Calculated properties

Sc6As5Te (C2/m), W_Sc center (site 2 of 2), substitution level 1/18
functional: r²SCAN
DOS near EF (about ±0.4 eV): 0.269 states/eV per atom

NiPd2Te6 (P-31m)
functional: GGA-PBEsol
DOS near EF (about ±0.4 eV): 0.493 states/eV per atom

Th2S2SeH2, Te_Se center in a sheet, substitution level 1/4
functional: r2SCAN+D4
CBM depth below vacuum: 4.3 eV

Hf4InN3 (P63/mmc), O substituting for N (site 2 of 2), 1 in 18
functional: r²SCAN
energy of substitution: -0.6 eV

Cs2ZnSi (Cmcm), neutral Cs vacancy, 32-atom cell
functional: HSE
calculated largest Eg near the Fermi energy: 0.778 eV
maximum local spin moment: 0.061 μB

Pt4Pd4Zn (I4/mmm), (110) surface, 11.6 Å film
functional: WC
DOS near EF (about ±0.2 eV): 1.222 states/eV per atom

InPtU (P-62m)
functional: optB88-vdW
net magnetization: 0.7 μB/atom
expt.: saturation moment per atom 0.0833 μB (Fe2P type, polycrystal, 4.2 K, spontaneous moment)

HfRhAl (Pnma), (010) surface, 8.5 Å film
functional: GGA-PBEsol
surface energy σ: 2.1 J m⁻²